Calculated properties

[transition-state theory on rev-vdW-DF2//r2SCAN+rVV10] clean (111) surface of copper, reaction HfCl4 → HfCl3* + Cl* at a full inhibitor layer of 2,2,6,6-tetramethyl-3,5-heptanedione (enol) (bound by Hthd → C11H19O2* + ½ H2; 1.3 per nm²), less one molecule per cell,, surface cell area 1.48 nm², p = 10 Pa (remark: not checked against measurements; with estimated vibrations): Arrhenius activation energy of the reaction from the adsorbed state (250 °C) = 0.18 eV, log10 of the rate constant of the reaction from the adsorbed state in s⁻¹ (250 °C) = 11.4, log10 of the reverse rate constant in s⁻¹ (250 °C) = 11.5, log10 of the forward rate per site in s⁻¹, ignoring the reverse reaction (250 °C) = 4.1
[transition-state theory on optB88-vdW//r2SCAN+rVV10] clean (110) surface of tungsten, reaction HfCp(NMe2)3 → C11H22HfN3* + H* (by C-H scission; HfCp(NMe2)3 = (cyclopentadienyl)tris(dimethylamido)hafnium) at a full inhibitor layer of trimethoxy(propyl)silane (bound by Si(nPr)(OMe)3 → SiC5H13O2* + CH2O* + ½ H2; 2.0 per nm²), less one molecule per cell,, surface cell area 1.48 nm², p = 10 Pa (remark: not checked against measurements; the reference layer relaxed to a lower form; with estimated vibrations): Arrhenius activation energy of the reaction from the adsorbed state (250 °C) = 0.62 eV, log10 of the rate constant of the reaction from the adsorbed state in s⁻¹ (250 °C) = 7.1, log10 of the reverse rate constant in s⁻¹ (250 °C) = 2.5, log10 of the reaction probability per collision (250 °C) = -0.4
[transition-state theory on optB88-vdW//r2SCAN+rVV10] non-crystalline SiO2 with 4.1 surface OH groups per square nanometer, reaction [C2F3O2]* + Hf(NMe2)4 → NMe2* + [C2F3O2]Hf(NMe2)3 (Hf(NMe2)4 = tetrakis(dimethylamido)hafnium) at a full inhibitor layer of CF3COOH (bound by CF3COOH + OH* → C2O2F3* + H2O; 3.4 per nm²), surface cell area 1.45 nm², p = 10 Pa (remark: not checked against measurements; a higher saddle may lie on the way; from a constrained structure, not a true saddle; one patch of a glass that a learned potential made; the slab has a lower form; with estimated vibrations): Arrhenius activation energy of the reaction from the adsorbed state (250 °C) = 0.05 eV, log10 of the rate constant of the reaction from the adsorbed state in s⁻¹ (250 °C) = 12.6, log10 of the reaction probability per collision (250 °C) = -2.9
[transition-state theory on optB88-vdW//r2SCAN+rVV10] clean (110) surface of molybdenum, reaction Ru(tmm)(CO)3 → C7H5O3Ru* + H* (by C-H scission; Ru(tmm)(CO)3 = tricarbonyl(trimethylenemethane)ruthenium) at a full inhibitor layer of butanal (bound by butanal → C4H7O* + ½ H2; 5.9 per nm²), less one molecule per cell,, surface cell area 1.54 nm², p = 10 Pa (remark: not checked against measurements; an unconfirmed saddle; the inhibitors move aside, over an unknown barrier; with estimated vibrations): Arrhenius activation energy of the reaction from the adsorbed state (250 °C) = 1.81 eV, log10 of the rate constant of the reaction from the adsorbed state in s⁻¹ (250 °C) = -6.8, log10 of the reverse rate constant in s⁻¹ (250 °C) = -5.7, log10 of the reaction probability per collision (250 °C) = -20.8
[transition-state theory on ωB97M-V//r2SCAN+rVV10] non-crystalline HfO2 with 6.7 surface OH groups per square nanometer, reaction [C6H13S]* + HfCl4 → Cl* + [C6H13S]HfCl3 at a full inhibitor layer of hexanethiol (bound by HexSH + OH* → C6H13S* + H2O; 4.2 per nm²), surface cell area 1.19 nm², p = 10 Pa (remark: not checked against measurements; from a constrained structure, not a true saddle; one patch of a glass that a learned potential made; the top may be a constrained point on the way into the layer; with estimated vibrations): Arrhenius activation energy of the reaction from the adsorbed state (250 °C) = 1.14 eV, log10 of the rate constant of the reaction from the adsorbed state in s⁻¹ (250 °C) = 2.1, log10 of the reaction probability per collision (250 °C) = -6.6
[transition-state theory on optB88-vdW//r2SCAN+rVV10] bare Ru(0001), reaction AlMe3 → AlMe2* + Me* (AlMe3 = trimethylaluminium) at a full inhibitor layer of butanethiol (bound by BuSH → C4H9S* + ½ H2; 5.7 per nm²), 1.57 nm² cell, gas at 10 Pa (remark: not checked against measurements; from a constrained structure, not a true saddle; the inhibitors move aside, over an unknown barrier; the top may be a constrained point on the way into the layer; with estimated vibrations): Arrhenius activation energy of the reaction from the adsorbed state (250 °C) = 1.96 eV, log10 of the rate constant of the reaction from the adsorbed state in s⁻¹ (250 °C) = -8.0, log10 of the reverse rate constant in s⁻¹ (250 °C) = 2.6, log10 of the forward rate per site in s⁻¹, ignoring the reverse reaction (250 °C) = -15.6
[transition-state theory on optB88-vdW//r2SCAN+rVV10] amorphous Si3N4 with 4.3 NH2 and 4.3 NH per nm², reaction N-H* + Hf(NEtMe)4 → N-Hf(NEtMe)3* + HNEtMe (Hf(NEtMe)4 = tetrakis(ethylmethylamido)hafnium) at a full inhibitor layer of acetylacetone (enol) (bound by Hacac + NH2* → C5H7O2* + NH3; 3.4 per nm²), less one molecule per cell,, 1.16 nm² cell, gas at 10 Pa (remark: not checked against measurements; crowded by its periodic images; from a constrained structure, not a true saddle; its edge-sharing tetrahedra may be unusually reactive; one patch of a glass that a learned potential made; the slab has a lower form; with estimated vibrations): Arrhenius activation energy of the reaction from the adsorbed state (250 °C) = 2.53 eV, log10 of the rate constant of the reaction from the adsorbed state in s⁻¹ (250 °C) = -11.2
[transition-state theory on HSE06-D3(BJ)//r2SCAN+rVV10] non-crystalline Al2O3 with 7.2 surface OH groups per square nanometer, reaction [C4H12NSi]* + Mo(MeCp)(CO)2(NO) → [C4H12NSi]Mo(MeCp)(CO)(NO)* + CO (Mo(MeCp)(CO)2(NO) = dicarbonyl(methylcyclopentadienyl)(nitrosyl)molybdenum) at a full inhibitor layer of bis(dimethylamino)dimethylsilane (bound by SiMe2(NMe2)2 + H* → SiC4H12N* + C2H7N; 1.8 per nm²), surface cell area 1.11 nm², p = 10 Pa (remark: not checked against measurements; an unconfirmed saddle; one patch of a glass that a learned potential made; the slab has a lower form; with estimated vibrations): Arrhenius activation energy of the reaction from the adsorbed state (250 °C) = 2.07 eV, log10 of the rate constant of the reaction from the adsorbed state in s⁻¹ (250 °C) = -8.6, log10 of the reverse rate constant in s⁻¹ (250 °C) = 4.3, log10 of the reaction probability per collision (250 °C) = -21.1
[transition-state theory on r2SCAN+rVV10] OH-covered Cu2O(100) (5.6 bridging OH per nm²), a model for native Cu oxide, reaction Ru(tmm)(CO)3 → Ru(tmm)(CO)2* + CO (Ru(tmm)(CO)3 = tricarbonyl(trimethylenemethane)ruthenium) at a full inhibitor layer of 3-hexyne (bound by hexyne + H* → C6H11*; 2.8 per nm²), surface cell area 1.43 nm², p = 10 Pa (remark: not checked against measurements; a higher saddle may lie on the way; an unconfirmed saddle; with estimated vibrations): Arrhenius activation energy of the reaction from the adsorbed state (250 °C) = 2.63 eV, log10 of the prefactor of the reaction from the adsorbed state in s⁻¹ (250 °C) = 12.4, log10 of the rate constant of the reaction from the adsorbed state in s⁻¹ (250 °C) = -12.9, log10 of the reverse rate constant in s⁻¹ (250 °C) = 10.9, log10 of the reaction probability per collision (250 °C) = -26.5
[transition-state theory on optB88-vdW//r2SCAN+rVV10] bare TiN(100) surface, reaction MoO2Br2 → MoO2Br2* (between the inhibitors) at a full inhibitor layer of aniline (bound by aniline → C6H6N* + ½ H2; 4.5 per nm²), surface cell area 1.78 nm², p = 10 Pa (remark: not checked against measurements; from a constrained structure, not a true saddle; its electronic state is in doubt; the top may be a constrained point on the way into the layer; with estimated vibrations): Arrhenius activation energy of the reaction from the adsorbed state (400 °C) = 0.91 eV, log10 of the rate constant of the reaction from the adsorbed state in s⁻¹ (400 °C) = 5.3
[transition-state theory on r2SCAN+rVV10] Si(110) surface with each topmost Si atom capped by one hydrogen atom, reaction Si-H* + SiH3Me → Si-SiH2Me* + H2 (SiH3Me = methylsilane), surface cell area 1.25 nm², p = 10 Pa (remark: this method missed its lab check on sticking probabilities; a lower path may exist): Arrhenius activation energy of the reaction from the adsorbed state (250 °C) = 2.39 eV, log10 of the prefactor of the reaction from the adsorbed state in s⁻¹ (250 °C) = 11.8, log10 of the rate constant of the reaction from the adsorbed state in s⁻¹ (250 °C) = -11.2, log10 of the reverse rate constant in s⁻¹ (250 °C) = -12.4, log10 of the reaction probability per collision (250 °C) = -24.8